Computed values

LiNbO3 in Amm2, orthorhombic was studied in PBEsol, where its crystallographic density Dx equals 4.003 g/cc, its mean nearest-neighbour (NN) spacing equals 1.875 angstrom, its a equals 3.858 angstrom, its b lattice parameter equals 5.482 angstrom, its c-axis lattice parameter equals 5.800 angstrom and its average distance from the Li site to its 11 nearest neighbors equals 2.725 angstrom. As measured, LiNbO3 (R3c) has a density of 4.64 g/cm³ (298 K).